1. amorphous Ga-Zn oxide (Ga:Zn = 1:1), O atom (bonded to 1 Ga and 3 Zn at 1.84 to 2.28 Å), defect-free, quenched sample 4: r2SCAN with semicore states (remark: such values missed their lab check; a learned potential made the glass) quadrupole coupling C_Q of ¹⁷O -3.31 MHz
2. amorphous InGaZnO_x (In/Ga/Zn molar ratio 1/2/1), O atom (bonded to 1 In, 1 Ga and 1 Zn; 2.70 Å from the defect) at an O vacancy (charge +2; the missing O was bonded to 1 In and 2 Ga; nearest metals In at 2.4 Å, Ga at 2.4 Å, Zn at 2.7 Å, Zn at 2.8 Å and Zn at 3.0 Å): r²SCAN (remark: such values missed their lab check; a learned potential made the glass) quadrupole coupling C_Q of ¹⁷O 4.95 MHz, field-gradient asymmetry η 0.56
3. non-crystalline In-Zn oxide of metal composition In:Zn = 2:1, O atom (bonded to 3 In and 1 Zn; to 2 In and 1 Zn without the defect; 3.84 Å from the defect) at an O vacancy (charge 0; the missing O was bonded to 4 In; nearest metals In at 1.7 Å, In at 2.4 Å, In at 2.5 Å, In at 2.8 Å and Zn at 3.7 Å): r²SCAN (remark: such values missed their lab check; a learned potential made the glass; includes a lasting rearrangement of the glass) quadrupole coupling C_Q of ¹⁷O -2.32 MHz, field-gradient asymmetry η 0.63
4. amorphous InGaZnO_x (In/Ga/Zn molar ratio 2/3/1), O atom (bonded to 1 In and 2 Ga at 1.84 to 2.08 Å), sample 6, generated by quenching, no defect introduced: r2SCAN with semicore states (remark: such values missed their lab check; a learned potential made the glass; the sign means little, as η is near 1) quadrupole coupling C_Q of ¹⁷O 3.85 MHz
5. amorphous In-Ga-Zn oxide (In:Ga:Zn = 1:4:1), O atom (bonded to 1 In and 2 Ga; 3.20 Å from the defect) at an O vacancy (charge +2; the missing O was bonded to 3 Ga; nearest metals Ga at 2.4 Å, Ga at 2.8 Å, Ga at 2.9 Å, Ga at 3.2 Å and Ga at 3.3 Å): HSE06 on r2SCAN geometries (remark: such values missed their lab check; a learned potential made the glass; includes a lasting rearrangement of the glass) quadrupole coupling C_Q of ¹⁷O 5.42 MHz
6. non-crystalline In-Zn oxide of metal composition In:Zn = 5:1, O atom (bonded to 2 In and 2 Zn at 2.01 to 2.11 Å), sample 6, generated by quenching, no defect introduced: r2SCAN with semicore states (remark: such values missed their lab check; a learned potential made the glass) quadrupole coupling C_Q of ¹⁷O -2.88 MHz
7. amorphous InGaZnO_x (In/Ga/Zn molar ratio 3/2/1), O atom (bonded to 2 In and 2 Ga; 2.65 Å from the defect) at an O vacancy holding one H (charge +1; as H on metal; the missing O was bonded to 1 In, 1 Ga and 2 Zn; nearest metals In at 2.0 Å, Zn at 2.1 Å, Zn at 2.3 Å, Ga at 2.5 Å and In at 3.6 Å): LAK on r2SCAN geometries (remark: such values missed their lab check; a learned potential made the glass; includes a lasting rearrangement of the glass) quadrupole coupling C_Q of ¹⁷O 4.62 MHz
8. non-crystalline In-Ga oxide of metal composition In:Ga = 1:1, O atom (bonded to 3 Ga; to 1 In and 3 Ga without the defect; 1.94 Å from the defect) at an O vacancy (charge 0; the missing O was bonded to 3 Ga; nearest metals Ga at 1.4 Å, Ga at 1.9 Å, Ga at 2.3 Å, In at 3.4 Å and Ga at 3.7 Å): r²SCAN (remark: such values missed their lab check; a learned potential made the glass) quadrupole coupling C_Q of ¹⁷O 5.11 MHz, field-gradient asymmetry η 0.56
9. non-crystalline In-Zn oxide of metal composition In:Zn = 1:3, O atom (bonded to 4 Zn at 1.90 to 2.02 Å), sample 6, generated by quenching, no defect introduced: LAK on r2SCAN geometries (remark: such values missed their lab check; a learned potential made the glass) quadrupole coupling C_Q of ¹⁷O 1.44 MHz
10. amorphous In-Zn oxide (In:Zn = 1:2), O atom (bonded to 1 In and 3 Zn; 3.37 Å from the defect) at an O vacancy (charge +2; the missing O was bonded to 1 In and 3 Zn; nearest metals Zn at 2.0 Å, Zn at 2.1 Å, Zn at 2.5 Å, In at 2.8 Å and In at 2.9 Å): r²SCAN (remark: such values missed their lab check; a learned potential made the glass; includes a lasting rearrangement of the glass) quadrupole coupling C_Q of ¹⁷O -2.99 MHz, field-gradient asymmetry η 0.68
11. amorphous InGaZnO_x (In/Ga/Zn molar ratio 1/3/2), O atom (neighbours Ga at 1.78 Å (which has 4 O), Ga at 1.83 Å (4 O), Zn at 2.05 Å (4 O); 2.4 Å from the defect) at interstitial H (charge -1; as H on metal; nearest metals Zn at 1.7 Å, Zn at 1.7 Å, Ga at 2.6 Å, Ga at 3.0 Å and Zn at 3.6 Å): r²SCAN (remark: such values missed their lab check; a learned potential made the glass; usually not the lowest form at this charge) quadrupole coupling C_Q of ¹⁷O 4.76 MHz, field-gradient asymmetry η 0.82
12. non-crystalline Ga-Zn oxide of metal composition Ga:Zn = 5:1, O atom (bonded to 3 Ga at 1.85 to 1.95 Å), sample 3, generated by quenching, no defect introduced: LAK on r2SCAN geometries (remark: such values missed their lab check; a learned potential made the glass) quadrupole coupling C_Q of ¹⁷O 4.58 MHz